NbPt12Zn3 (P4/mmm, no. 123), Al_Pt defect (site 1 of 5), sublattice concentration 1/24 by DFT-PBEsol -> density of states within about 0.4 eV of the Fermi energy 0.641 states/eV per atom
OSeU (P4/nmm, no. 129), neutral V_U defect, 24 atoms per supercell by hybrid DFT (HSE06) (remark: doubtful) -> density of states within about 0.4 eV of the Fermi energy 0.271 states/eV per atom, spin polarisation in the vicinity of the Fermi level 68.19 %
Mg2AuZn3 (R-3m) by hybrid DFT (HSE06) -> density of states within about 0.4 eV of the Fermi energy 0.223 states/eV per atom
Al2Co4NiPt (C2/m, no. 12), neutral Co_Al defect, 32 atoms per supercell by DFT (r2SCAN) -> density of states within about 0.4 eV of the Fermi energy 0.795 states/eV per atom, spin polarisation in the vicinity of the Fermi level -62.75 %, cell spin magnetic moment 30.26 Bohr magnetons, maximum local spin moment 1.805 Bohr magnetons